DFT results

r2SCAN meta-GGA gives V-doped SiGe (F-43m, 3.7×10²⁰ cm⁻³, 1.56% of Ge sites substituted) (neutral dopants arranged periodically in an ordered alloy, cell fixed to the undoped r2SCAN cell) (remark: the same calculation in HSE06 missed its lab check) a spin-orbit correction to the optical mass of the rigid-band host at equal hole concentration of 14 %.